DFT results

Within HSE06 ΔSCF on r2SCAN+rVV10 geometries, a Si atom (bonded to 2 H and N, and to O of the surface) of intact adsorbed trisilylamine on clean m-HfO2(-111) (coverage 0.76 per nm²) (remark: not checked against measurements; at best metastable, as a reacted form is lower) is found to have a core-level Si 2p3/2 binding-energy shift (relative to Si bonded to 3 H and N in gaseous SiH3(NSi2H6)) of -0.98 eV.